Simulation summary

At the LDA level, monoclinic Al$_4$As$_5$GaIn$_3$Sb$_3$ in Pm, #6 (remark: doubtful: it includes the strain energy of another functional's geometry) shows an energy of formation of -0.23 eV per atom.

At the r²SCAN level, Cs2AgCuBr3Cl3 in Fmm2 shows an onset of strong absorption (10 per μm) of 0.249 eV, a reflectance at 589 nm of 13.13 %, a refractive index at 589 nm of 1.384, an extinction coefficient at 589 nm of 0.830, a refractive index at 193 nm of 2.044 and an extinction coefficient at 193 nm of 0.341.

At the SCAN0 level, rhombohedral AgS$_7$Sc$_5$Se in R3m, #160 shows a calculated band gap of 3.41 eV.

According to PBEsol, tetragonal Mn-Fe compound Mn$_3$Fe$_4$ in I4mm, #107 (remark: doubtful) has a net moment of 0.31 μB per atom.